With BEEF-vdW against the same mixture, we obtain for CaRhSi (P4/nmm, No. 129) (compare: mixture) a BEEF-vdW energy relative to the mixture of competing phases of 16 meV/atom.
With r2SCAN+rVV10, we obtain for CsScS2 (R-3m) an atomic volume of 25.5 Å³/atom.
With r2SCAN, we obtain for BiIrWO6 (Pna2_1, No. 33) a ΔE_f of -1.59 eV/atom.
Calculations on the (10-10) surface plane of stumpflite (PtSb) with PBE yield a vacuum work function of 4.47 eV.
With rev-vdW-DF2, we obtain for CaTiBr6 (P312) a magnetization M of 0.00 μB/atom.
Calculations on SiO2: α-quartz with 3 C added, structure af207e with r2SCAN yield an energy relative to the initial configuration of -6.22 eV.
With r2SCAN+rVV10, we obtain for silicon nitride imide (Cmc2_1, No. 36) a ΔE_f of -1.14 eV/atom.
Calculations on SnSe grown at 495 °C (anion share 0.7) with Na at a doping level of 10^20.25 cm⁻³ with VASP (PBEsol with hybrid band edges) (remark: in holes, at the solubility limit) yield a base-10 logarithm of the doping limit per cm³ of 19.90.
With r2SCAN+rVV10, we obtain for the (100) surface plane of Rb2SnO2 (P2_1/c, No. 14) a γ_surf of 0.31 J/m².
In experiments on Pb (phase not stated), the work function is 4.25 eV (polycrystal or average over low-index faces). With r2SCAN, we obtain for the (0001) surface of hcp Pb (P63/mmc) a vacuum work function of 3.88 eV.
With VASP (PBEsol), we obtain for Si with 4×10¹⁴ cm⁻³ B at +0.15% strain an E_B of 38.2 meV, a r_rms of 2.90 nm and an impurity freeze-out temperature of 63.5 K.
With VASP (r2SCAN), we obtain for +0.4% strained GaAs with Ge doping of 1 × 10¹⁶ cm⁻³ an E_B of 26.9 meV, a r_rms of 3.61 nm and an impurity freeze-out temperature of 84.0 K.